Simulation summary

formula, space group, method, remark, bulk modulus [GPa]
trigonal ZrTaS₃Te, P3m1, r²SCAN+D3(BJ), -, 46
cubic Ru₂NbTi, Fm3̄m, DFT-PBEsol, -, 246
cubic Pt₃ZrB, Pm3̄m, GAM, doubtful: the cell is unstable against strain in DFT, 201
monoclinic InTlBa₂Sb₂, Cm, PET-OMat-S+D3(BJ) (machine-learned potential), -, 29
cubic CuAgYMg, F4̄3m, DFT-PBEsol, -, 76
orthorhombic CdAuCsTe₂, Cmme, DFT-PBEsol, -, 17
triclinic Al₂Be₂Si₂P₅N, P1, DFT-PBEsol, -, 102
orthorhombic W₄TaTi, Cmmm, DFT-PBEsol, -, 257